Within HSE06 on r²SCAN+rVV10 geometries, HfO₂ (polar orthorhombic Pca2₁) doped with La on 6.25% of the cation sublattice and charge-balanced by vacancies on 1.56% of O sites ((001) film, in-plane biaxial strain 0%, a single quasi-random Hf₃₀La₂O₆₃ configuration, best (lowest) unconstrained path found for reversing P in 32 f.u.) (remark: not checked against measurements) is found to have a switching barrier Eb of 23.0 meV per formula unit.
wurtzite AlN co-doped with Ca (16.7% of cation sites) and Ti (16.7% of cation sites) (biaxially strained (0%) (0001) film, single Al₃₂Ca₈Ti₈N₄₈ SQS, coherent polarization reversal through the layered hexagonal phase) was studied in r²SCAN (remark: not checked against measurements), where its switching barrier Eb equals 343.7 meV per formula unit, its ΔE between final and initial polarization states, E_final − E_initial, with dopants kept on their original sites equals -4.3 meV per formula unit and its Ps along c (ΔP/2) equals 118.8 μC cm⁻².
Within HSE06 on r²SCAN+rVV10 geometries, wurtzite ZnO with 16.7% Co on the cation sublattice (stress-free, one Zn₄₀Co₈O₄₈ SQS, homogeneous ferroelectric reversal along the path through the layered-hexagonal nonpolar reference) (remark: not checked against measurements; a structure has almost no gap, so the k-mesh may be too coarse; an electronic state is unsure) is found to have a switching barrier Eb of 135.3 meV per formula unit.
wurtzite Al0.75Sc0.25N with Hf on 6.25% of the cation sites and compensating vacancies on 2.08% of the cation sites ((0001) film at -2% biaxial strain, one quasi-random Al32Sc12Hf3N48 cell, lowest unconstrained path found for polarization reversal in 48 formula units) was studied in r²SCAN+rVV10 (remark: not checked against measurements), where its switching barrier Eb equals 70.9 meV per formula unit.
Within GGA-PBEsol, wurtzite AlN co-doped with Li (4.17% of cation sites) and Hf (8.33% of cation sites) (stress-free, one Al₄₂Hf₄Li₂N₄₈ SQS, homogeneous ferroelectric reversal along the path through the layered-hexagonal nonpolar reference) (remark: not checked against measurements) is found to have a switching barrier Eb of 129.1 meV per formula unit, a ΔE between final and initial polarization states, E_final − E_initial, with dopants kept on their original sites of 0.1 meV per formula unit and a Ps along c (ΔP/2) of 126.9 μC cm⁻².
Within HSE06 on r²SCAN+rVV10 geometries, ZrO₂ (polar orthorhombic Pca2₁) doped with Nd on 6.25% of the cation sublattice and charge-balanced by vacancies on 1.56% of O sites ((111) epitaxial film, biaxial strain of +2%, alloy modelled by one Zr₃₀Nd₂O₆₃ SQS, spatially uniform switching by oxygen transit through the metal planes, via Pbcm) (remark: not checked against measurements) is found to have a switching barrier Eb of 165.8 meV per formula unit.
Within GGA-PBEsol, Hf₀.₇₅Zr₀.₂₅O₂ (polar orthorhombic Pca2₁) doped with Mg on 6.25% of the cation sublattice and charge-balanced by vacancies on 3.12% of O sites (no applied stress, one quasirandom Hf₂₃Zr₇Mg₂O₆₂ supercell, single-domain homogeneous reversal, Pbcm-mediated, O crossing from one side of the cation planes to the other) (remark: not checked against measurements) is found to have a switching barrier Eb of 158.3 meV per formula unit, a ΔE between final and initial polarization states, E_final − E_initial, with dopants kept on their original sites of 13.6 meV per formula unit and a Ps along c (ΔP/2) of 68.8 μC cm⁻².
Within HSE06 on r²SCAN+rVV10 geometries, Hf₀.₂₅Zr₀.₇₅O₂ (polar orthorhombic Pca2₁) doped with Sc on 6.25% of the cation sublattice and charge-balanced by vacancies on 1.56% of O sites (no applied stress, one quasirandom Zr₂₃Hf₇Sc₂O₆₃ supercell, single-domain homogeneous reversal, Pbcm-mediated, O crossing from one side of the cation planes to the other) (remark: not checked against measurements) is found to have a switching barrier Eb of 168.8 meV per formula unit.